Calculated properties

## CsPbI2Br perovskite [P4/mmm]
PBE results
remark: doubtful: it includes the strain energy of another functional's geometry
energy relative to the Pmmm phase: -19.25 meV per atom

## Cu3Al [#194]
SevenNet-0 (machine-learned potential) results
energy relative to the Pmmm phase: -37.83 meV per atom